{"compound": "TiF/TiN(100) with mixed N/Ti termination", "method": "r2SCAN+rVV10//rev-vdW-DF2", "remark": "the same calculation in rev-vdW-DF2 missed its lab check", "formation energy relative to Ti(s), HF(g) and H2(g) [eV]": -0.61}